Calculated properties

At the ωB97X-D3(BJ) level, gaseous Rh(NMe2)2⁺ (singlet, cation of: bis(dimethylamido)rhodium) (remark: a ground state's spin is unsure) shows a Rh–N interatomic distance (central atom to ligand) of 1.865 Å and a N–Rh–N angle of 129 degrees. According to ωB97X-D3(BJ), gaseous Rh(Me-amd) (name: (N,N'-dimethylacetamidinato)rhodium) (remark: a ground state's spin is unsure) has a Rh–N interatomic distance (central atom to ligand) of 2.035 Å and a N–Rh–N angle of 65 degrees.